We ran RPBE on rescaled rev-vdW-DF2 geometries on interstitial phosphorus just below the aluminum-terminated (110) surface of Al3Ti (P coverage of 1.4 atoms/nm², most favorable site at most 2.15 Å beneath the surface) (remark: the same calculation in rev-vdW-DF2 missed its lab check on pure metals; a host atom moved far off its site; metastable, as a structure with a displaced host atom lies over 1 eV lower) and found that its solution energy of phosphorus with respect to gaseous PH3 less 3/2 H2 (exothermic negative) is 1.17 eV and its ΔE vs. P(ads) is 1.86 eV. When interstitial N in the subsurface region of the Si/Ti-terminated C54 TiSi2(131) surface (axes a < b < c, 1.4 N atoms/nm², most stable site at most 2.15 Å below the surface) is calculated with r²SCAN+rVV10 on rescaled rev-vdW-DF2 geometries (remark: the same calculation in rev-vdW-DF2 missed its lab check on pure metals), the solution energy of nitrogen with respect to gaseous NH3 less 3/2 H2 (exothermic negative) is 0.76 eV and the ΔE vs. N(ads) is 1.50 eV. When subsurface Cl interstitial at the Al-terminated θ-CuAl2(001) surface (1.4 Cl/nm², most stable site at a depth of 2.15–5 Å) is calculated with rev-vdW-DF2 (remark: this method missed its lab check on pure metals; metastable, as a structure with a displaced host atom lies lower), the absorption energy E_abs of Cl referenced to HCl(g) − 1/2 H2(g) (negative when exothermic) is 2.11 eV and the ΔE vs. Cl(ads) is 3.69 eV. We ran rev-vdW-DF2 on an interstitial B atom in the subsurface layers of the Si/Ti-terminated Ti5Si3(0001) slab (2.1 B/nm², most stable site at a depth of 2.15–4.3 Å) (remark: this method missed its lab check on pure metals) and found that its solution energy of boron with respect to gaseous BH3 less 3/2 H2 (exothermic negative) is -2.34 eV and its ΔE vs. B(ads) is -1.92 eV. When an interstitial sulfur impurity just beneath the (100) face of molybdenum (1.3 S/nm², most stable site at a depth of 2.15–4.3 Å) is calculated with r²SCAN+rVV10 on rescaled rev-vdW-DF2 geometries (remark: the same calculation in rev-vdW-DF2 missed its lab check on pure metals), the absorption energy (S referenced to gas-phase H2S − H2, negative = exothermic) is 3.53 eV and the ΔE vs. S(ads) is 6.99 eV. We ran r²SCAN+rVV10 on rescaled rev-vdW-DF2 geometries on H at a subsurface interstitial site of the Al-terminated γ-phase TiAl(110) surface (indices of the four-atom cell, 1.5 H atoms/nm², most stable site 2.15 to 5 Å deep) (remark: the same calculation in rev-vdW-DF2 missed its lab check on pure metals; the slab may have a lower magnetic state) and found that its hydrogen absorption energy E_abs referenced to gas-phase 1/2 H2 (negative values are exothermic) is -0.20 eV and its ΔE vs. H(ads) is 0.39 eV. When an interstitial C atom in the subsurface layers of the Ni/Si-terminated NiSi(010) slab (lattice parameters ordered b < a < c, 1.7 atoms nm⁻² C, minimum-energy site at most 2.15 Å deep) is calculated with RPBE on rescaled rev-vdW-DF2 geometries (remark: the same calculation in rev-vdW-DF2 missed its lab check on pure metals; a host atom moved far off its site), the E_abs (C reference: CH4(g) − 2 H2(g), exothermic if < 0) is 2.78 eV and the ΔE vs. C(ads) is 0.70 eV. When an interstitial H atom in the subsurface layers of the Si/Ti-terminated TiSi(210) slab (axes b < c < a, 1.0 H atoms/nm², most stable site up to 2.15 Å deep) is calculated with BEEF-vdW on rescaled rev-vdW-DF2 geometries (remark: the same calculation in rev-vdW-DF2 missed its lab check on pure metals), the hydrogen absorption energy E_abs referenced to gas-phase 1/2 H2 (negative values are exothermic) is 0.05 eV and the ΔE vs. H(ads) is 0.14 eV.